Task: estimate the DFT (r2SCAN) result for Mg3Rh (Cmcm).
Answer: total magnetic moment per atom 0.00 μB/atom

Q: What does DFT (r2SCAN) give for MgMn2N2 (P4_2/nmc)?
A: The total magnetic moment per atom is 0.00 μB/atom.

Task: estimate the HSEsol result for wurtzite MgS (P6_3mc).
Answer: total magnetic moment per atom 0.00 μB/atom

Task: estimate the r2SCAN+U result for Li3Ni2RuO6 (C2).
Answer: total magnetic moment per atom 0.00 μB/atom

Task: estimate the r2SCAN+rVV10 result for KGeCl3 (R-3).
Answer: total magnetic moment per atom 0.00 μB/atom

Q: What does r2SCAN+rVV10 give for Cs2TiSiS5 (P-1)?
A: The total magnetic moment per atom is 0.00 μB/atom.

Task: estimate the DFT-PBE result for Cu2Cr2B2O11 (C2/m).
Answer: total magnetic moment per atom 0.00 μB/atom

Task: estimate the r2SCAN+rVV10 result for RbNaVSe3 (C2/c) (remark: the magnetic order is undecided).
Answer: total magnetic moment per atom 0.17 μB/atom

Q: What does r2SCAN+rVV10 give for GaCrSe2 (R-3m) (remark: the magnetic order is undecided)?
A: The total magnetic moment per atom is 0.00 μB/atom.

Q: What does DFT-PBE give for ZrCoGa (P-62m)?
A: The total magnetic moment per atom is 0.00 μB/atom.

Q: What does DFT-PBE give for VCr2Si6 (I4/mmm)?
A: The total magnetic moment per atom is 0.00 μB/atom.

Task: estimate the DFT (r2SCAN) result for ThPd (Pnma).
Answer: total magnetic moment per atom 0.00 μB/atom

Q: What does DFT-PBE give for Ce2Ti7N11 (C2/m)?
A: The total magnetic moment per atom is 0.00 μB/atom.

Task: estimate the DFT-PBEsol result for BeCrO4 (I-4).
Answer: total magnetic moment per atom 0.00 μB/atom

Q: What does r2SCAN+U give for Ca4VO5 (C2/m)?
A: The total magnetic moment per atom is 0.00 μB/atom.

Q: What does r2SCAN+rVV10 give for Cs2PbBr2Cl4 (I4/mmm)?
A: The total magnetic moment per atom is 0.00 μB/atom.

Q: What does r2SCAN+U give for Tl2FeAlO4 (I-4)?
A: The total magnetic moment per atom is 0.00 μB/atom.

Q: What does DFT-PBE give for Er2MgGe2 (P4/mbm) (remark: 4f moments left out)?
A: The total magnetic moment per atom is 0.00 μB/atom.

Q: What does DFT (r2SCAN) give for MnFeNiPt2 (Cm)?
A: The total magnetic moment per atom is 1.70 μB/atom.

Q: What does DFT (r2SCAN) give for MnCo2B2 (Cmmm) (remark: the magnetic order is undecided)?
A: The total magnetic moment per atom is 1.21 μB/atom.

Task: estimate the DFT (r2SCAN) result for PrCd3As3 (P6_3/mmc) (remark: 4f moments left out).
Answer: total magnetic moment per atom 0.00 μB/atom

Task: estimate the DFT-PBE result for Gd2SnS5 (Pbam).
Answer: total magnetic moment per atom 0.00 μB/atom

Q: What does r2SCAN+rVV10 give for NaBaBi (Pnma)?
A: The total magnetic moment per atom is 0.00 μB/atom.

Task: estimate the DFT (r2SCAN) result for Mn3RuSnSb3 (C2/c).
Answer: total magnetic moment per atom 1.33 μB/atom

Task: estimate the DFT (r2SCAN) result for CaMg2F6 (P-31m).
Answer: total magnetic moment per atom 0.00 μB/atom

Q: What does DFT (r2SCAN) give for LiErF4 (I41/a) (remark: 4f moments left out)?
A: The total magnetic moment per atom is 0.00 μB/atom.

Task: estimate the DFT (r2SCAN) result for Nb2N (P-3m1).
Answer: total magnetic moment per atom 0.00 μB/atom

Q: What does r2SCAN+rVV10 give for CsHg3Cl6 (I4/mmm) (remark: the magnetic order is undecided)?
A: The total magnetic moment per atom is 0.03 μB/atom.

Task: estimate the DFT-PBE result for RhO(OH) (Pmn2_1).
Answer: total magnetic moment per atom 0.00 μB/atom

Q: What does r2SCAN+U give for SrFe2O4 (R-3m)?
A: The total magnetic moment per atom is 0.00 μB/atom.

Q: What does DFT (r2SCAN) give for YPt2Ga2 (I4/mmm)?
A: The total magnetic moment per atom is 0.00 μB/atom.

Task: estimate the DFT (r2SCAN) result for TiMnB4 (P6/mmm).
Answer: total magnetic moment per atom 0.00 μB/atom